Simulation summary

- gaseous RuO3F⁻, triplet, anion of: fluorotrioxoruthenium: ωB97X-D3(BJ) zero-point energy 0.275 eV, lowest harmonic wavenumber 119 cm-1, highest harmonic wavenumber 954 cm-1
- amorphous In-Ga-Zn oxide (In:Ga:Zn = 2:1:1), O atom (neighbours Zn at 1.96 Å (which has 4 O), Zn at 1.99 Å (4 O), In at 2.15 Å (6 O), In at 2.16 Å (6 O)), defect-free, quenched sample 4, rearranged to a lower form, 1 eV broadening, energy scale calibrated to ZnO's measured peak: r²SCAN with half a core hole (remark: not checked against measurements; a learned potential made the glass) peak cross-section of the O K-edge absorption (1st of 5 peaks) 0.86 Mb, peak cross-section of the O K-edge absorption (2nd of 5 peaks) 0.97 Mb, peak cross-section of the O K-edge absorption (3rd of 5 peaks) 0.86 Mb, peak cross-section of the O K-edge absorption (4th of 5 peaks) 1.13 Mb, peak cross-section of the O K-edge absorption (5th of 5 peaks) 0.39 Mb